rock-salt barium monoxide (space group Fm-3m); r²SCAN; calculated band gap: 2.38 eV [measured: band gap = 3.8 eV (cubic, 300 K)]
monoclinic Bi2CoMnO6 (space group P2_1/c); r²SCAN; calculated band gap: 0.73 eV
monoclinic CaV2O6 (calcium metavanadate) (space group C2/m); HSE06; calculated band gap: 4.44 eV
rhombohedral Bi2MgI2 (space group R-3m); HSE06; calculated band gap: 0.95 eV
CeFeO3 (space group Pnma); r²SCAN; calculated band gap: 0.38 eV
Mg2PtO4 (space group Imma); HSE06; calculated band gap: 2.90 eV
rhombohedral Cs4BiO3I (space group R3m); r2SCANh; calculated band gap: 2.93 eV
hexagonal Al3BC (space group P6_3/mmc); GW (G0W0 from r2SCAN); calculated band gap: 1.08 eV
orthorhombic Mn4CrS5 (space group Cmc2_1); r²SCAN; calculated band gap: 0.29 eV
orthorhombic La2S3 (lanthanum(III) sulfide) (space group Pnma); DD-r2SCANH with spin-orbit coupling; calculated band gap: 2.02 eV [measured: La2S3 (phase not stated): band gap = 2.8 eV]
monoclinic PbYCl5 (space group Cc); r2SCAN+rVV10; calculated band gap: 4.27 eV
orthorhombic Ag2SnGeSe4 (space group I222); r2SCAN+rVV10; calculated band gap: 0.25 eV
tetragonal Fe3Cr8S16 (space group P-4m2); r²SCAN; calculated band gap: 0.20 eV
orthorhombic La2PdO2S2 (space group Immm); HSE06; calculated band gap: 1.99 eV
monoclinic Ag2CO3 (silver(I) carbonate) (space group P2_1/m); HSE06; calculated band gap: 1.87 eV [measured: band gap = 2.5 eV (monoclinic)]
tetragonal AgSH (silver(I) hydrosulfide) (space group P4_1); HSE06; calculated band gap: 2.98 eV